## Li2CuO2 (space group Immm)
r2SCAN+U results
modulus of rigidity (G): 50 GPa
elastic modulus (E): 129 GPa

## ScMg2 (space group Cmcm)
r2SCAN meta-GGA results
remark: the magnetic order is undecided
magnetic moment: 0.1 μ_B/atom